{"formula": "GaSb:Te (F-43m, N_Te = 5.5×10²⁰ cm⁻³, 3.12% of Sb sites)", "case": "neutral dopants in a periodic supercell, undoped r2SCAN+rVV10 lattice parameters", "xc": "r2SCAN meta-GGA", "remark": "rough, as the carriers share unlike valleys", "mean linear lattice strain if the cell were freed [%]": 0.214, "linear lattice strain per dopant density [Å³]": 3.90}
{"formula": "diamond:Ga (Fd-3m host, 0.781% Ga occupancy of the C sites, 1.4×10²¹ dopants per cm³)", "case": "periodic dopants in charge state q = 0, undoped lattice parameters from r2SCAN", "xc": "r2SCAN meta-GGA", "mean linear lattice strain if the cell were freed [%]": 0.506, "linear lattice strain per dopant density [Å³]": 3.65}
{"formula": "AlN (P63mc) with Ga on 2.78% of the Al sites (1.3×10²¹ cm⁻³)", "case": "periodic array of neutral dopants, at the undoped r2SCAN lattice", "xc": "r2SCAN meta-GGA", "remark": "not checked against measurements", "mean linear lattice strain if the cell were freed [%]": 0.094, "lattice strain along c if the cell were freed [%]": 0.147, "lattice strain perpendicular to c if the cell were freed [%]": 0.068, "linear lattice strain per dopant density [Å³]": 0.71, "computed change in the band gap from the dopants' lattice strain alone [eV]": -0.022}
{"formula": "cubic ZnS (F-43m) with Ga on 1.56% of the Zn sites (4.0×10²⁰ cm⁻³)", "case": "periodic array of neutral dopants, at the undoped r2SCAN lattice", "xc": "r2SCAN meta-GGA", "remark": "not checked against measurements", "mean linear lattice strain if the cell were freed [%]": 0.125, "linear lattice strain per dopant density [Å³]": 3.12, "computed change in the band gap from the dopants' lattice strain alone [eV]": -0.017}
{"formula": "heavily Ge-doped α-Ga2O3 (R-3c), [Ge] = 6.5×10²⁰ cm⁻³ (1.56% of Ga sites)", "case": "periodic dopants in charge state q = 0, undoped lattice parameters from r2SCAN", "xc": "r2SCAN meta-GGA", "remark": "not checked against measurements", "mean linear lattice strain if the cell were freed [%]": 0.115, "lattice strain along c if the cell were freed [%]": 0.104, "lattice strain perpendicular to c if the cell were freed [%]": 0.120, "linear lattice strain per dopant density [Å³]": 1.77, "computed change in the band gap from the dopants' lattice strain alone [eV]": -0.039}